First-principles data

Task: estimate the PBE+D3(BJ) result for Nb2Pt3SSe9 (P3m1, No. 156) (at the lattice parameters of V2Pt3SSe9).
Answer: average nearest-neighbor distance 2.533 Å and average nearest-neighbor distance at the 6-coordinate Nb site 2.602 Å

Task: estimate the GGA-PBE result for CCaN2 (R-3m, No. 166) ([11-20] axis strained uniaxially by +1.2%).
Answer: ε_s 8.4

Task: estimate the GFN1-xTB (tight binding) result for 4H-SiC (P63mc) (+2% biaxial strain in the (0001) plane).
Answer: hole effective mass m_h* harmonically averaged over directions 0.740 m_e, energy relative to the unstrained structure 13.36 meV per atom and average in-plane stress (σ_xx + σ_yy)/2 (tensile > 0) 9.158 GPa
Experiment gives unstrained SiC (4H, P63mc) a hole mass of 1 m_e (density-of-states).

Task: estimate the DFT-LDA result for Ag2GaVTe4 (silver gallium vanadium telluride) (I-4, No. 82) ([001] axis strained uniaxially by +1%).
Answer: total magnetic moment per atom 0.25 μ_B/atom

Q: What does GGA-PBE give for Ta3NbO10 (tantalum niobium oxide) (Pm, No. 6) ((001) plane strained biaxially by -1.2%)?
A: The hole effective mass m_h* harmonically averaged over directions is 1.941 m_e.

Task: estimate the GGA-PBEsol result for MoFeNi2P2 (molybdenum iron nickel phosphide) (Amm2, No. 38) ((001) plane strained biaxially by +2%).
Answer: largest Fe–ligand distance in the first coordination shell 2.746 Å and strain component in the direction normal to (001) -1.813 %

Q: What does DFT-LDA give for Y3ScO6 (yttrium scandium oxide) (R3, No. 146) ((10-10) plane strained biaxially by -0.5%)?
A: The mean atomic volume is 13.1 Å^3/atom.

Task: estimate the PET-OMAD-S (machine-learned potential) result for LaSc2BO6 (R32).
Answer: mean atomic volume 12.0 Å^3/atom

Task: estimate the PET-OMAD-S (machine-learned potential) result for Sn3N4 (P63).
Answer: polycrystalline shear wave velocity 2.447 km s⁻¹ and elastic Debye temperature θ_D 321.5 K

Task: estimate the GGA-PBE result for an ultrathin sheet of Hf2S5SeTi.
Answer: conduction band minimum below the vacuum level 5.51 eV

Task: estimate the SevenNet-0 (machine-learned potential) result for Si2GeO6 (C2).
Answer: mean atomic volume 13.7 Å^3/atom

Task: estimate the EAM (force field) result for Co3PtPd8Ni4 (R3m) (at 4 GPa).
Answer: mean atomic volume 13.1 Å^3/atom